| compound | space group | case | theory | remark | result |
|---|---|---|---|---|---|
| Eu₆STe₅ | C2/m | - | GGA-PBEsol | - | mass per unit volume 7.076 g cm⁻³; mean distance to the closest neighbouring atom 3.086 angstrom; cell parameter a 23.07 angstrom; cell parameter along the b axis 4.430 angstrom; unit-cell parameter c 7.702 angstrom; lattice parameter β (conventional cell) 109.4 deg |
| CuCoMn₃Zr | R3m | - | GGA-PBEsol | - | mass per unit volume 8.460 g cm⁻³; mean distance to the closest neighbouring atom 2.441 angstrom; cell parameter a 4.599 angstrom; unit-cell parameter c 12.17 angstrom; average distance d_avg from Co to the 6 nearest atoms 2.424 angstrom; average distance d_avg from Mn to the 6 nearest atoms 2.341 angstrom |
| K₆S₂Se | I4/mmm | - | GGA-PBEsol | doubtful | mass per unit volume 2.034 g cm⁻³ |
| Ga₃In₃NPSb₄ | Pmm2 | - | r²SCAN | - | mass per unit volume 5.650 g cm⁻³; mean distance to the closest neighbouring atom 2.415 angstrom; cell parameter a 4.178 angstrom; cell parameter along the b axis 12.75 angstrom; unit-cell parameter c 5.989 angstrom; mean nearest-neighbor distance dNN(In) 2.295 angstrom |
| GaCoMn₂ | F4̄3m | biaxial ε∥ = +1.2%, (001) plane | r²SCAN | - | mass per unit volume 7.709 g cm⁻³; mean distance to the closest neighbouring atom 2.556 angstrom; shortest Ga–neighbor distance in the first coordination shell 2.556 angstrom; longest Ga bond length in the first coordination shell 2.556 angstrom; lattice strain Δd/d0 of the (001) planes -1.961 % |
| Zn₂Li₂CaBa | P3̄m1 | - | r²SCAN | - | mass per unit volume 3.244 g cm⁻³; mean distance to the closest neighbouring atom 3.049 angstrom; cell parameter a 4.946 angstrom; unit-cell parameter c 7.783 angstrom; ⟨d⟩ from the Li site to its 3 NNs 2.850 angstrom |
| MgKAsCl₆ | P312 | - | r²SCAN | - | mass per unit volume 2.305 g cm⁻³; mean distance to the closest neighbouring atom 2.576 angstrom; cell parameter a 6.493 angstrom; unit-cell parameter c 6.926 angstrom; ⟨d⟩ from the As site to its 6 NNs 2.510 angstrom |
| full-Heusler AlFe₂Ta | Fm3̄m | biaxial ε∥ = +0.8%, (110) plane | r²SCAN | - | mass per unit volume 10.40 g cm⁻³; mean distance to the closest neighbouring atom 2.539 angstrom; shortest Ta–neighbor distance in the first coordination shell 2.540 angstrom; longest Ta bond length in the first coordination shell 2.560 angstrom; lattice strain Δd/d0 of the (110) planes -0.462 % |
| GaAlY₄Si₄ | C2/m | - | r²SCAN | - | mass per unit volume 4.590 g cm⁻³; mean distance to the closest neighbouring atom 2.683 angstrom; cell parameter a 7.078 angstrom; cell parameter along the b axis 8.675 angstrom; unit-cell parameter c 7.084 angstrom; lattice parameter β (conventional cell) 110.1 deg |
| Al₂PtZr₆ | P6̄2m | - | r²SCAN | - | mass per unit volume 6.991 g cm⁻³; mean distance to the closest neighbouring atom 2.861 angstrom; cell parameter a 8.007 angstrom; unit-cell parameter c 3.407 angstrom; average distance from the Zr site to the atoms in its nearest-neighbour shell 3.171 angstrom |
| ZrTa₂AsP₂ | Amm2 | - | r²SCAN | - | mass per unit volume 9.425 g cm⁻³; mean distance to the closest neighbouring atom 2.584 angstrom; cell parameter a 3.390 angstrom; cell parameter along the b axis 10.37 angstrom; unit-cell parameter c 5.916 angstrom; ⟨d⟩ from the Zr site to its 6 NNs 2.665 angstrom |
| PbIn₂CdCl₆ | R3 | - | r²SCAN | - | mass per unit volume 4.114 g cm⁻³; mean distance to the closest neighbouring atom 2.766 angstrom; cell parameter a 7.590 angstrom; unit-cell parameter c 18.49 angstrom; ⟨d⟩ from the Cd site to its 6 NNs 2.639 angstrom |